Computed values

Formula & Space group & System & Method & Volume [Å³/atom] \\
\hline
CdSbP & C2, No. 5 & uniaxially strained by +1% along [100] & r²SCAN & 27.0 \\
Al$_{6}$NP$_{5}$ & Pmm2, No. 25 & - & GFN1-xTB (tight binding) & 19.9 \\